ωB97M-V/SMD//B3LYP-D4 gives the second intermediate in the aqueous cleavage of the Si-N bond of SiF3-NHSiH3 (a cluster model of silicon nitride) by acid hydrolysis with H3O⁺ (3 further explicit waters, etchant at 1 mol/L, associative path; at this point: adduct) (remark: a structure keeps a stray imaginary mode) a Wiberg bond index of the Si–N bond to the leaving group of 0.45, an IAO charge on the central Si atom of 2.02 e, a q_IAO(leaving N) of -0.95 e and a bond order (Wiberg) of the new Si–O linkage of 0.68. r2SCAN+rVV10 predicts that the reaction Al(NMe2)3* → Al vacancy + Al(NMe2)3(g) at a top Al atom (originally bonded to 3 O and 3 F) on fluorinated α-Al2O3(0001) with 15.3 F/nm² (1.37 nm² cell) (remark: not checked against measurements; the last uptake includes an O atom's return to its site) has a ΔE_des of the etch product of 1.12 eV.